DFT results

DFT (PBEsol) predicts that Sn$_{As}$ (9-fold site) in CaRh$_6$As$_4$ (P$\bar{6}$m2, no. 187) (substitution level 1/12) has a substitutional energy of 0.59 eV.

r2SCAN meta-GGA gives neutral Va$_{Pt}$ in WPt$_{12}$ (Im$\bar{3}$, no. 204) (26-atom simulation cell) a mean outward NN displacement Δr around the defect of -0.047 Å and a maximum host-atom displacement of 0.099 Å.

r2SCAN meta-GGA predicts that the (10$\bar{1}$0) surface of La$_3$Pd$_2$CuAl$_3$ (P$\bar{6}$2m, no. 189) (12.5 Å thick) has a surface energy of 1.14 J m-2.

DFT-LDA gives Ba$_4$Mg$_3$ (Cmmm, no. 65) a N(E) within ~0.4 eV of E$_F$ of 1.223 states/eV per atom.

r2SCAN meta-GGA gives Nb$_{Ta}$ (4-fold site) in Ta$_5$B$_2$Ge (Fmmm, no. 69) (substitution level 1/20) a lattice constant a of 8.837 Å, a b-axis length of 8.840 Å, a c of 11.61 Å, a ⟨d$_{NN}$⟩ (dopant site, 4-fold coordination) of 2.506 Å and a ΔV/V (per-atom volumes) of 0.048 %.

r2SCAN meta-GGA predicts that Ge substituting for As in CsKAs2P (Fmmm) (1 in 12) has a computed E$_{LUMO}$ − E$_{HOMO}$ of 0.079 eV.

DFT (PBEsol) predicts that Sn5CdSe6 (C2/m) has a V/N of 25.6 Å³/atom.

DFT-LDA predicts that Fe$_5$Sn (P$\bar{3}$m1, no. 164) has a magnetic moment of 1.88 μ_B/atom.

AM05 gives Sb$_{Mg}$ in MgZn$_3$SSe$_3$ (Cm, no. 8) (substitution level 1/4) (remark: doubtful) a total spin moment per cell of 0.110 μ_B and a largest on-site spin moment of 0.064 μ_B.

DFT-LDA predicts that a 2D sheet of Sn$_3$S$_4$Se$_2$ (R3, no. 146) (1-layer-thick film) has a formation energy from the elements of -0.42 eV per atom.

SCAN+rVV10 predicts that Ba6Ni2S3O5 (C2) has a computed band gap of 0.51 eV.

r2SCAN+rVV10 predicts that the (100) surface of Na$_2$SrCoO$_4$ (I$\bar{4}$, no. 82) (8.5 Å thick) has a largest on-site spin moment of 2.039 μ_B.

r2SCAN+rVV10 predicts that Na$_2$TlPS$_4$ (I$\bar{4}$2m, no. 121) has a V/N of 24.3 Å³/atom.

HSE06 hybrid DFT predicts that the (100) surface of BeAg2SnS4 (I-42m) (7.9 Å film) has a computed direct band gap of 1.692 eV.

DFT-LDA gives the (100) surface of LaZnNiGe$_2$ (I$\bar{4}$m2, no. 119) (4.1 Å thick) (remark: doubtful) an electron work function of 4.00 eV.

DFT (PBEsol) predicts that neutral Ga$_{i}$ in SrLaGa$_2$ (P$\bar{1}$, no. 2) (32-atom simulation cell) has a N(E) within ~0.4 eV of E$_F$ of 0.777 states/eV per atom.

HSE06 hybrid DFT predicts that Ba$_2$SnTe$_3$ (C2/c, no. 15) has a formation energy from the elements of -1.42 eV per atom.

r2SCAN+SOC gives neutral Ru$_{W}$ (site 1 of 3) in W$_3$MoRu$_{12}$ (Pmm2, no. 25) (32-site supercell, all Δμ = 0 relative to the elemental phases) (remark: doubtful: it includes the strain energy of another functional's geometry) a ΔE$_f$ of -0.01 eV.

r2SCAN+SOC gives Cl$_{Se}$ in Hf$_4$SnC$_2$Se (P$\bar{6}$m2, no. 187) (substitution level 1/4) (remark: doubtful: it includes the strain energy of another functional's geometry) a substitutional energy of 0.67 eV.

AM05 predicts that Sc$_4$Cu$_3$Ag$_3$ (Amm2, no. 38) (remark: doubtful: it includes the strain energy of another functional's geometry) has a Sc$_2$Ag$_3$–Sc$_2$Cu$_3$ mixing energy (I4/mmm endmembers as reference) of 24.99 meV/atom.

r2SCAN+rVV10 predicts that neutral Va$_{I}$ in Rb$_2$ThCl$_2$I$_4$ (C2/m, no. 12) (36-site supercell, all Δμ = 0 relative to the elemental phases) (remark: doubtful: it includes the strain energy of another functional's geometry) has a ΔE$_f$ of 3.78 eV.

PBEsol+SOC predicts that the (100) surface of CeCuOTe (P4/nmm, no. 129) (6.0 Å thick) has a N(E) within ~0.2 eV of E$_F$ of 1.845 states/eV per atom, a largest on-site spin moment of 0.855 μ_B and a largest magnitude of the atomic orbital moment μ$_L$ of 1.122 μ_B.

r2SCAN meta-GGA gives Au$_{Pd}$ (next to 3 Cd and 6 La) in LaPdCd (P31m, no. 157) (substitution level 1/9) a substitutional energy of -0.03 eV.

sX-LDA gives Mg$_2$CdHgTe$_4$ (I$\bar{4}$, no. 82) a computed largest spacing between adjacent energy levels near the Fermi level of 1.525 eV and a computed E$_{LUMO}$ − E$_{HOMO}$ of 1.525 eV.